compound  space group  case  theory  remark  result
In4GaP4As  I-4m2  -  PET-MAD-S 1.6 (machine-learned potential)  -  C44 43.85 GPa; ν (Hill average) 0.284; HV (empirical estimate) 4.957 GPa; longitudinal sound velocity vl (polycrystalline) 4.751 km s⁻¹; transverse acoustic velocity vT in polycrystalline form 2.609 km s⁻¹; θD^el 295.9 K
CoPt2O6  P-31m  -  PBEsol  -  C13 105.1 GPa; C33 171.7 GPa; C44 79.45 GPa; max. atomic spin moment ms 2.339 μB; ν (Hill average) 0.309; longitudinal sound velocity vl (polycrystalline) 4.924 km s⁻¹
V2GaC  R-3m  -  BLYP  -  electronic density of states near the Fermi level (within about 0.2 eV) 0.630 states/eV per atom; mean magnitude of the group velocity on the Fermi surface 3.122 10⁵ m/s
VNbO4  C2/m  (110) surface plane, 7.3 Å thick  PBEsol+DMFT  -  largest paramagnetic-state d-shell local moment at long times 1.941 μB; largest instantaneous d-shell magnetic moment 2.143 μB
Mg2Sc3GaO8  Cm  N substituting for O (site 5 of 8), 1 in 16  DD-r²SCANH  doubtful  computed largest energy gap near the Fermi level 3.877 eV
Pt3In8Ga  Pm-3m  neutral Pt vacancy, 24-atom cell  HSE03  -  electronic density of states near the Fermi level (within about 0.4 eV) 0.315 states/eV per atom
Au3InAl  P21/m  (001) surface plane, 16.1 Å thick  LDA  doubtful: it includes the strain energy of another functional's geometry  E_surf 1.06 J/m²
Sr5SnSe6  C2/m  -  SevenNet-0 (machine-learned potential)  -  GH 20.30 GPa; VRH Young's modulus 52.22 GPa; ν (Hill average) 0.286; longitudinal sound velocity vl (polycrystalline) 3.834 km s⁻¹; transverse acoustic velocity vT in polycrystalline form 2.099 km s⁻¹; θD^el 221.9 K